First-principles data

r2SCAN+rVV10 predicts that a surface Ge atom (bonded to 3 Ge, and to Cl of the adsorbate; 0.5 Å below the adsorbate-free surface's top heavy atom) beside reacted PCl3 (split into Cl2P (on Ge) and Cl (on Ge)) on bare Ge(100), with buckled dimers (p(2×2)) (coverage 0.78 per nm²) (remark: other products may be lower) has a length of the shortest germanium–germanium bond of 2.46 Å, a longest Ge–Ge bond length of 2.51 Å and a bond length between surface Ge and adsorbate Cl of 2.20 Å.